Calculated properties

optB88-vdW//r2SCAN+rVV10 run on bare Cu(111), inhibitor layer of isopropanol (bound by iPrOH → C3H7O* + ½ H2), 1.48 nm² cell (remark: r2SCAN+rVV10 missed its lab check on layers' densities and losses) finished: saturation coverage, until sites run out or further molecules gain over 0.5 eV less than the first = 4.0 molecules per nm²
transition-state theory on r2SCAN+rVV10 run on bare Ru(0001), reaction HfCp(NMe2)3 → Hf(C5H5)(NMe2)2* + NMe2* (HfCp(NMe2)3 = (cyclopentadienyl)tris(dimethylamido)hafnium) at a full inhibitor layer of (dimethylamino)dimethyl(octyl)silane (bound by SiMe2(nOct)(NMe2) → SiC12H28N* + ½ H2; 1.9 per nm²), 1.57 nm² cell, gas at 10 Pa (remark: not checked against measurements; may include the layer's own decomposition; other bonds change too; the inhibitors move aside, over an unknown barrier; with estimated vibrations) finished: log10 of the prefactor of the reaction from the adsorbed state in s⁻¹ at 250 °C = 8.4
rev-vdW-DF2//r2SCAN+rVV10 run on Si0.5Ge0.5(100)-(2×1), with one H on each dimer atom, reaction Ge-H* + Si3H8 → Ge-SiH2(SiH3)* + SiH4, 1.22 nm² cell (remark: not checked against measurements; one random arrangement of the alloy) finished: reaction energy with the products still adsorbed, referenced to the separated reactants = -0.71 eV, reaction energy including product desorption, relative to the separated reactants = -0.55 eV, by-product desorption energy = 0.16 eV
transition-state theory on r2SCAN+rVV10 run on amorphous Ta2O5 with 4.7 OH per nm², carrying the product of O-H* + MoOCl4 → O-MoOCl3* + HCl, reaction MoOCl3* + H2 → MoHOCl2* + HCl, 1.27 nm² cell, gas at 10 Pa (remark: not checked against measurements; a lower path may exist; one patch of a glass that a learned potential made; the precursor's own reaction is doubtful; the slab has a lower form) finished: k_B T² d ln k/dT for the reaction from the adsorbed state at 250 °C = 0.96 eV, log10 of the prefactor of the reaction from the adsorbed state in s⁻¹ at 250 °C = 10.4, log10 of the rate constant from the adsorbed state in s⁻¹ at 250 °C = 1.2, log10 of the rate constant of the reverse reaction in s⁻¹ at 250 °C = 8.8, lg of the reactive collision probability at the surface at 250 °C = -11.9
transition-state theory on rev-vdW-DF2//r2SCAN+rVV10 run on bare TiN(100), reaction MoOCl4 → MoOCl3* + Cl* at a full inhibitor layer of butanethiol (bound by BuSH → C4H9S* + ½ H2; 5.6 per nm²), less one molecule per cell,, 1.78 nm² cell, gas at 10 Pa (remark: not checked against measurements; from a constrained structure, not a true saddle; the adsorbed precursor is ionized, so this holds only at about one per cell; the inhibitors move aside, over an unknown barrier; the reference layer relaxed to a lower form; the top may be a constrained point on the way into the layer; with estimated vibrations) finished: log10 of the rate constant from the adsorbed state in s⁻¹ at 400 °C = 8.5
transition-state theory on optB88-vdW//r2SCAN+rVV10 run on bare molybdenum(110), MoOF4 adsorbed on a full inhibitor layer of acetic acid (bound by AcOH → C2H3O* + O* + ½ H2; 3.9 per nm²), at a gas pressure of 10 Pa, in a 1.54 nm² simulation cell (remark: not checked against measurements; with estimated vibrations) finished: log10 of the equilibrium site occupancy (fraction of sites) by the intact molecule at 400 °C, neglecting reactions = -1.7
ωB97M-V//r2SCAN+rVV10 run on a-HfO2 (6.7 OH/nm²), dimethylbis(methylcyclopentadienyl)hafnium adsorbed on a full inhibitor layer of acetylacetone (enol) (bound by Hacac + OH* → C5H7O2* + H2O; 3.3 per nm²), 1.19 nm² periodic slab model (remark: not checked against measurements; one patch of a glass that a learned potential made) finished: molecular E_ads, negative for exothermic adsorption = -0.83 eV
transition-state theory on HSE06-D3(BJ)//r2SCAN+rVV10 run on amorphous InGaZnO4 with 6.9 OH per nm², reaction O-H* + Hf(NEtMe)4 → O-Hf(NEtMe)3* + HNEtMe (Hf(NEtMe)4 = tetrakis(ethylmethylamido)hafnium), 2.33 nm² cell, gas at 10 Pa (remark: r2SCAN+rVV10 missed its lab check on sticking probabilities; includes a rearrangement of the surface; one patch of a glass that a learned potential made; other bonds change too; the adsorbed molecule has a nearly broken bond; the slab has a lower form) finished: k_B T² d ln k/dT for the reaction from the adsorbed state at 250 °C = 0.04 eV, log10 of the rate constant from the adsorbed state in s⁻¹ at 250 °C = 12.4
transition-state theory on optB88-vdW//r2SCAN+rVV10 run on bare platinum(111), H2O adsorbed on a full inhibitor layer of butylphosphonic acid (bound by BuPO3H2 → PC4H10O3* + ½ H2; 4.8 per nm²), 1.67 nm² periodic slab model (remark: r2SCAN+rVV10 missed its lab check on layers' densities and losses) finished: log10 k_des (k_des in s⁻¹) for desorption of the intact molecule at 150 °C = 12.5
transition-state theory on HSE06-D3(BJ)//r2SCAN+rVV10 run on a-SiO2 (4.1 OH/nm²), (cyclopentadienyl)tris(dimethylamido)hafnium adsorbed on a full inhibitor layer of (dimethylamino)dimethyl(octyl)silane (bound by SiMe2(nOct)(NMe2) + H* → SiC10H23* + C2H7N; 2.8 per nm²), less one molecule per cell,, 1.45 nm² periodic slab model (remark: not checked against measurements; a better pose may have been missed; one patch of a glass that a learned potential made; the reference layer relaxed to a lower form; the slab has a lower form; with estimated vibrations) finished: Arrhenius desorption activation energy of the intact molecule at 250 °C = 0.78 eV, log10 k_des (k_des in s⁻¹) for desorption of the intact molecule at 150 °C = 9.8, log10 k_des (k_des in s⁻¹) for desorption of the intact molecule at 250 °C = 11.6, log10 k_des (k_des in s⁻¹) for desorption of the intact molecule at 350 °C = 12.8
transition-state theory on rev-vdW-DF2//r2SCAN+rVV10 run on bare tungsten(110), (cyclopentadienyl)tris(dimethylamido)zirconium adsorbed on a full inhibitor layer of butanethiol (bound by BuSH → C4H9S* + ½ H2; 6.1 per nm²), at a gas pressure of 10 Pa, in a 1.48 nm² simulation cell (remark: not checked against measurements; with estimated vibrations) finished: log10 of the equilibrium site occupancy (fraction of sites) by the intact molecule at 250 °C, neglecting reactions = -11.7
transition-state theory on ωB97M-V//r2SCAN+rVV10 run on amorphous Si3N4 bearing 4.3 fluorine atoms and 4.3 NH groups per square nanometer, reaction N-H* + Hf(OtBu)4 → N-Hf(OtBu)3* + tBuOH (Hf(OtBu)4 = tetrakis(tert-butoxo)hafnium), at a gas pressure of 10 Pa, in a 1.16 nm² simulation cell (remark: r2SCAN+rVV10 missed its lab check on sticking probabilities; crowded by its periodic images; its edge-sharing tetrahedra may be unusually reactive; one patch of a glass that a learned potential made; the slab has a lower form) finished: k_B T² d ln k/dT for the reaction from the adsorbed state at 250 °C = 0.62 eV, log10 of the rate constant from the adsorbed state in s⁻¹ at 250 °C = 5.3, log10 of the rate constant of the reverse reaction in s⁻¹ at 250 °C = 5.3, lg of the reactive collision probability at the surface at 250 °C = -2.8
r2SCAN+rVV10 run on amorphous Al2O3 with 7.2 OH per nm², reaction WF6 → WF5* + F* at a full inhibitor layer of (dimethylamino)trimethylsilane (bound by SiMe3(NMe2) + H* → SiC3H9* + C2H7N; 2.7 per nm²), 1.11 nm² cell (remark: not checked against measurements; one patch of a glass that a learned potential made; the slab has a lower form) finished: apparent barrier (transition state vs. separated reactants) = 0.74 eV, activation energy E_a referenced to the adsorbed state = 1.20 eV, E_TS(inhibited) − E_TS(uninhibited), each at its best site = 2.20 eV, reaction energy with the products still adsorbed, referenced to the separated reactants = 0.64 eV
transition-state theory on rev-vdW-DF2//r2SCAN+rVV10 run on bare rhodium(111), reaction [C6H5N]H* + Hf(NMe2)4 → [C6H5N]Hf(NMe2)3* + HNMe2 (Hf(NMe2)4 = tetrakis(dimethylamido)hafnium) at a full inhibitor layer of aniline (bound by aniline → C6H6N* + ½ H2; 3.0 per nm²), at a gas pressure of 10 Pa, in a 0.99 nm² simulation cell (remark: not checked against measurements; its electronic state is in doubt; r2SCAN+rVV10's magnetism here may be an artefact; with estimated vibrations) finished: k_B T² d ln k/dT for the reaction from the adsorbed state at 250 °C = 0.56 eV, log10 of the rate constant from the adsorbed state in s⁻¹ at 250 °C = 3.0, log10 of the rate constant of the reverse reaction in s⁻¹ at 250 °C = 6.7, Arrhenius desorption energy E_des of the gaseous product, T = 250 °C = 0.65 eV, decadic logarithm of the rate constant for release of the gaseous product from the surface in s⁻¹ at 250 °C = 12.0, lg of the reactive collision probability at the surface at 250 °C = -8.0
transition-state theory on optB88-vdW//r2SCAN+rVV10 run on wurtzite CoO(0001) with 5.7 bridging OH per nm² (a model of native cobalt oxide), reaction O-H* + MoO2Cl2 → O-MoO2Cl* + HCl at a full inhibitor layer of 3-hexyne (bound by hexyne + H* → C6H11*; 2.8 per nm²), at a gas pressure of 10 Pa, in a 1.40 nm² simulation cell (remark: not checked against measurements; a higher saddle may lie on the way; an unconfirmed saddle; this method nearly closes the oxide's gap; with estimated vibrations) finished: k_B T² d ln k/dT for the reaction from the adsorbed state at 400 °C = 1.22 eV, log10 of the rate constant from the adsorbed state in s⁻¹ at 400 °C = 2.8, lg of the reactive collision probability at the surface at 400 °C = -9.9
transition-state theory on optB88-vdW//r2SCAN+rVV10 run on bare cobalt(0001), reaction CCTBA → Co2(CO)5(C6H10)* + CO* (CCTBA = dicobalt hexacarbonyl tert-butylacetylene), at a gas pressure of 10 Pa, in a 1.47 nm² simulation cell (remark: r2SCAN+rVV10 missed its lab check on sticking probabilities; from a constrained structure, not a true saddle; the product can fall back, so it assumes a further step that takes 1 s; with estimated vibrations) finished: common logarithm of the net per-site reaction rate in s⁻¹ at 150 °C, competition from other reactions ignored = -0.1, common logarithm of the net per-site reaction rate in s⁻¹ at 250 °C, competition from other reactions ignored = 0.1, common logarithm of the net per-site reaction rate in s⁻¹ at 350 °C, competition from other reactions ignored = 0.3, common logarithm of the net per-site reaction rate in s⁻¹ at 450 °C, competition from other reactions ignored = 0.5